compound, system, method, remark, "reaction energy E_rxn, non-interacting separate adsorbates [eV]"
"step Rh(1,3-CHD)* ⟶ Rh* + 1,3-CHD* on the (100) surface of Rh", "chd: 1,3-cyclohexadiene", rev-vdW-DF2, this method puts whole depositions too far uphill, -0.10
"H-transfer step from adsorbed CH₂CHCHCH to the Ir(100) surface, CH₂CHCHCH* → CH₂CHCCH* + H*", -, RPBE//rev-vdW-DF2, not checked against measurements, -0.26
HCOOH* → CHOH* + O* on Ru(0001) with 9.8 × 10¹⁴ O atoms/cm² present beforehand, 1.02 nm² cell, optB88-vdW//rev-vdW-DF2, not checked against measurements, 0.65